Calculated properties

[transition-state theory on r2SCAN+rVV10] bare Ru(0001), reaction [C4H11O3Si]H* + Ru(EtCp)2 → [C4H11O3Si]Ru(EtCp)* + EtCpH (Ru(EtCp)2 = bis(ethylcyclopentadienyl)ruthenium) at a full inhibitor layer of butyltrihydroxysilane (bound by Si(nBu)(OH)3 → SiC4H11O3* + ½ H2; 5.1 per nm²), 1.57 nm² cell, gas at 10 Pa (remark: not checked against measurements; from a constrained structure, not a true saddle; with estimated vibrations): log10 of the prefactor of the reaction from the adsorbed state in s⁻¹ at 250 °C = 12.8, log10 of the forward rate constant from the adsorbed state (s⁻¹) at 250 °C = -32.8
[transition-state theory on r2SCAN+rVV10] amorphous MoO3 with 4.1 OH per nm² (a model of molybdenum's native oxide), reaction O-H* + RuCp2 → O-Ru(C5H5)* + CpH (RuCp2 = bis(cyclopentadienyl)ruthenium), 1.46 nm² cell, gas at 10 Pa (remark: this method missed its lab check on sticking probabilities; a structure isn't fully relaxed; an electron probably moves on adsorption; an upper limit; from a constrained structure, not a true saddle; its electronic state is in doubt; one patch of a glass that a learned potential made; the adsorbed molecule is an ion; with estimated vibrations): log10 of the prefactor of the reaction from the adsorbed state in s⁻¹ at 250 °C = 11.7, log10 of the forward rate constant from the adsorbed state (s⁻¹) at 250 °C = -9.4
[transition-state theory on r2SCAN+rVV10] native oxide of Co metal (wurtzite CoO(0001) model, 5.7 bridging OH groups per nm²), reaction O-[C6H11]* + HfCl4 → O-HfCl3* + [C6H11]Cl* at a full inhibitor layer of 3-hexyne (bound by hexyne + H* → C6H11*; 2.8 per nm²), less one molecule per cell,, 1.40 nm² supercell, gas pressure 10 Pa (remark: not checked against measurements; an unconfirmed saddle; with estimated vibrations): log10 of the prefactor of the reaction from the adsorbed state in s⁻¹ at 250 °C = 13.1, log10 of the forward rate constant from the adsorbed state (s⁻¹) at 250 °C = -16.0
[transition-state theory on r2SCAN+rVV10] amorphous SiO2 with 4.1 OH per 100 Å² of surface, reaction O-H* + MoCl5 → O-MoCl4* + HCl at a full inhibitor layer of (dimethylamino)dimethyl(octyl)silane (bound by SiMe2(nOct)(NMe2) + H* → SiC10H23* + C2H7N; 2.8 per nm²), 1.45 nm² supercell, gas pressure 10 Pa (remark: not checked against measurements; a higher saddle may lie on the way; an unconfirmed saddle; one patch of a glass that a learned potential made; the slab has a lower form; with estimated vibrations): log10 of the prefactor of the reaction from the adsorbed state in s⁻¹ at 400 °C = 12.2, log10 of the forward rate constant from the adsorbed state (s⁻¹) at 400 °C = -12.2
[transition-state theory on r2SCAN+rVV10] bare Co(0001), reaction CoCp(CO)2 → Co(CO)2* + C5H5* (CoCp(CO)2 = dicarbonyl(cyclopentadienyl)cobalt) at a full inhibitor layer of (dimethylamino)trimethylsilane (bound by SiMe3(NMe2) → SiC5H14N* + ½ H2; 2.0 per nm²), less one molecule per cell,, 1.47 nm² cell, gas at 10 Pa (remark: not checked against measurements; from a constrained structure, not a true saddle; other bonds change too; with estimated vibrations): log10 of the prefactor of the reaction from the adsorbed state in s⁻¹ at 250 °C = 13.1, log10 of the forward rate constant from the adsorbed state (s⁻¹) at 250 °C = 3.4
[transition-state theory on r2SCAN+rVV10] bare copper(111), reaction Ru(tmm)(CO)3 → Ru(tmm)(CO)2* + CO* (Ru(tmm)(CO)3 = tricarbonyl(trimethylenemethane)ruthenium) at a full inhibitor layer of butylamine (bound by BuNH2 → C4H10N* + ½ H2; 6.1 per nm²), 1.48 nm² supercell, gas pressure 10 Pa (remark: not checked against measurements; a surface atom is drawn up, over an unknown barrier; from a constrained structure, not a true saddle; with estimated vibrations): log10 of the prefactor of the reaction from the adsorbed state in s⁻¹ at 250 °C = 12.6, log10 of the forward rate constant from the adsorbed state (s⁻¹) at 250 °C = -33.8
[transition-state theory on r2SCAN+rVV10] pristine TiN(100), reaction Ru(tmm)(CO)3 → Ru(tmm)(CO)2* + CO* (Ru(tmm)(CO)3 = tricarbonyl(trimethylenemethane)ruthenium) at a full inhibitor layer of octylphosphonic acid (bound by OctPO3H2 → PC8H18O3* + ½ H2; 5.0 per nm²), 1.78 nm² supercell, gas pressure 10 Pa (remark: not checked against measurements; from a constrained structure, not a true saddle; with estimated vibrations): log10 of the prefactor of the reaction from the adsorbed state in s⁻¹ at 250 °C = 11.3, log10 of the forward rate constant from the adsorbed state (s⁻¹) at 250 °C = -37.5
[transition-state theory on r2SCAN+rVV10] amorphous Al2O3 with 7.2 OH per 100 Å² of surface, reaction SiPh(OMe)3 → SiPh(OMe)2* + OMe* (with one of the surface's OH pulled off it and onto the Si, so that the unit has no bond to the surface; SiPh(OMe)3 = trimethoxy(phenyl)silane), 2.22 nm² supercell, gas pressure 10 Pa (remark: this method missed its lab check on sticking probabilities; a higher saddle may lie on the way; one patch of a glass that a learned potential made; the slab has a lower form; with estimated vibrations): log10 of the prefactor of the reaction from the adsorbed state in s⁻¹ at 250 °C = 13.1, log10 of the forward rate constant from the adsorbed state (s⁻¹) at 250 °C = 2.2
[transition-state theory on r2SCAN+rVV10] amorphous HfO2 with 6.7 OH nm⁻² after the reaction O-H* + MoOF4 → O-MoOF3* + HF, reaction MoOF3* + H2 → MoHF3(OH)*, 1.19 nm² supercell, gas pressure 10 Pa (remark: not checked against measurements; one patch of a glass that a learned potential made; the precursor's own reaction is doubtful; with estimated vibrations): log10 of the prefactor of the reaction from the adsorbed state in s⁻¹ at 250 °C = 12.0, log10 of the forward rate constant from the adsorbed state (s⁻¹) at 250 °C = -6.1
[transition-state theory on r2SCAN+rVV10] bare Mo(110), reaction Ru(cymene)(chd) → Ru(cymene)* + chd* (Ru(cymene)(chd) = (1,3-cyclohexadiene)(p-cymene)ruthenium), 1.12 nm² cell, gas at 10 Pa (remark: this method missed its lab check on sticking probabilities; a higher saddle may lie on the way; crowded by its periodic images; the adsorbed molecule has a nearly broken bond; with estimated vibrations): log10 of the prefactor of the reaction from the adsorbed state in s⁻¹ at 250 °C = 12.4, log10 of the forward rate constant from the adsorbed state (s⁻¹) at 250 °C = -6.5
[transition-state theory on r2SCAN+rVV10] a-Si3N4 surface bearing 4.3 NH2 groups and 4.3 NH groups per nm², reaction N-H* + MoCl5 → N-MoCl4* + HCl at a full inhibitor layer of butyltrihydroxysilane (bound by Si(nBu)(OH)3 + NH2* → SiC4H11O3* + NH3; 3.4 per nm²), 1.16 nm² supercell, gas pressure 10 Pa (remark: not checked against measurements; a higher saddle may lie on the way; from a constrained structure, not a true saddle; its edge-sharing tetrahedra may be unusually reactive; its electronic state is in doubt; one patch of a glass that a learned potential made; the slab has a lower form; with estimated vibrations): log10 of the prefactor of the reaction from the adsorbed state in s⁻¹ at 400 °C = 10.7, log10 of the forward rate constant from the adsorbed state (s⁻¹) at 400 °C = -9.6
[transition-state theory on r2SCAN+rVV10] Si0.5Ge0.5(100)-(2×1):Cl (1 Cl per dimer atom), reaction Cl* + Si3H8 → SiH3* + SiH2(SiH3)Cl, 1.22 nm² supercell, gas pressure 10 Pa (remark: this method missed its lab check on sticking probabilities; a lower path may exist; one random arrangement of the alloy; with estimated vibrations): log10 of the prefactor of the reaction from the adsorbed state in s⁻¹ at 250 °C = 10.8, log10 of the forward rate constant from the adsorbed state (s⁻¹) at 250 °C = -6.5
[transition-state theory on r2SCAN+rVV10] bare W(110), reaction Hf(NMe2)4 → Hf(NMe2)3* + NMe2* (Hf(NMe2)4 = tetrakis(dimethylamido)hafnium) at a full inhibitor layer of diethyl disulfide (bound by Et2S2 → 2 C2H5S*; 2.7 per nm²), less one molecule per cell,, 1.48 nm² cell, gas at 10 Pa (remark: not checked against measurements; an unconfirmed saddle; the inhibitors move aside, over an unknown barrier; the reference layer relaxed to a lower form; with estimated vibrations): log10 of the prefactor of the reaction from the adsorbed state in s⁻¹ at 250 °C = 8.2, log10 of the forward rate constant from the adsorbed state (s⁻¹) at 250 °C = 4.0
[transition-state theory on r2SCAN+rVV10] bare TaN(100), cubic phase, distorted, reaction Ru(dmbd)(CO)3 → Ru(dmbd)(CO)2* + CO* (Ru(dmbd)(CO)3 = tricarbonyl(2,3-dimethylbutadiene)ruthenium), 1.54 nm² supercell, gas pressure 10 Pa (remark: this method missed its lab check on sticking probabilities; a lower path may exist; a structure isn't fully relaxed; an unconfirmed saddle; includes a rearrangement of the surface; its electronic state is in doubt; the adsorbed molecule has a nearly broken bond; the ideal slab's distortion is peculiar to this cell; with estimated vibrations): log10 of the prefactor of the reaction from the adsorbed state in s⁻¹ at 250 °C = 13.6, log10 of the forward rate constant from the adsorbed state (s⁻¹) at 250 °C = 4.0
[transition-state theory on r2SCAN+rVV10] pristine Ge(100) with tilted dimers in a p(2×2) arrangement, reaction SiCl4 → SiCl3* + Cl*, 1.28 nm² supercell, gas pressure 10 Pa (remark: this method missed its lab check on sticking probabilities; a lower path may exist): log10 of the prefactor of the reaction from the adsorbed state in s⁻¹ at 250 °C = 11.9, log10 of the forward rate constant from the adsorbed state (s⁻¹) at 250 °C = 7.7, log10 of the reverse rate constant in s⁻¹ at 250 °C = -4.2, log10 of the reaction probability at 250 °C = -4.7
[transition-state theory on r2SCAN+rVV10] pristine NiAl(110), reaction [C6H6N]* + MoO2Cl2 → Cl* + [C6H6N]MoO2Cl at a full inhibitor layer of aniline (bound by aniline → C6H6N* + ½ H2; 4.3 per nm²), 0.92 nm² supercell, gas pressure 10 Pa (remark: not checked against measurements; from a constrained structure, not a true saddle; the top may be a constrained point on the way into the layer; with estimated vibrations): log10 of the prefactor of the reaction from the adsorbed state in s⁻¹ at 400 °C = 11.6, log10 of the forward rate constant from the adsorbed state (s⁻¹) at 400 °C = 2.0
[transition-state theory on r2SCAN+rVV10] hydroxyl-covered wurtzite ZnO(0001) (bridging OH coverage 5.6 nm⁻²), reaction HfCl4 → HfCl3* + Cl* at a full inhibitor layer of (dimethylamino)trimethylsilane (bound by SiMe3(NMe2) + H* → SiC3H9* + C2H7N; 2.8 per nm²), 1.44 nm² supercell, gas pressure 10 Pa (remark: not checked against measurements; the polar slab has an unscreened field; with estimated vibrations): log10 of the prefactor of the reaction from the adsorbed state in s⁻¹ at 250 °C = 11.3, log10 of the forward rate constant from the adsorbed state (s⁻¹) at 250 °C = 2.0